BiO(NO₃) (#54) was studied in r2SCAN+rVV10, where its calculated energy band gap of an isolated layer equals 3.23 eV, its calculated lowest single-layer direct bandgap equals 3.31 eV and its calculated monolayer bandgap with SOC equals 2.59 eV.
Within r2SCAN+rVV10, Cu₂TaSe₄ (#111) is found to have a calculated energy band gap of an isolated layer of 0.00 eV and a calculated single-spin-channel gap of an isolated layer of 2.49 eV.
Ni2WSe4 (I-42m) was studied in r2SCAN+rVV10, where its calculated energy band gap of an isolated layer equals 0.00 eV and its calculated single-spin-channel gap of an isolated layer equals 1.40 eV.
TlOCl (#59) was studied in HSE06 hybrid DFT, where its calculated energy band gap of an isolated layer equals 2.22 eV.
PuPS4 (P-1) was studied in HSE06 hybrid DFT, where its calculated energy band gap of an isolated layer equals 2.81 eV.
Within r2SCAN+rVV10, Co₂MnSe₆ (#12) is found to have a calculated energy band gap of an isolated layer of 0.00 eV.
C₄H₆CaN₆O₈P₂ (#14) was studied in HSE06 hybrid DFT, where its calculated energy band gap of an isolated layer equals 6.62 eV.
TiNF (#59) was studied in HSE06 hybrid DFT, where its calculated energy band gap of an isolated layer equals 1.77 eV.
Within HSE06 hybrid DFT, C12H8CdN8S2 (P-1) is found to have a calculated energy band gap of an isolated layer of 3.60 eV.
Bi₂Se₃ (#12) was studied in HSE06 hybrid DFT, where its calculated energy band gap of an isolated layer equals 1.74 eV.
Within HSE06 hybrid DFT, ordered Mg₀.₇₅Zn₀.₂₅Br₂ (#166) is found to have a calculated energy band gap of an isolated layer of 4.98 eV.
CsPCl₄ (#12) was studied in r2SCAN+rVV10, where its calculated energy band gap of an isolated layer equals 3.82 eV and its calculated lowest single-layer direct bandgap equals 3.85 eV.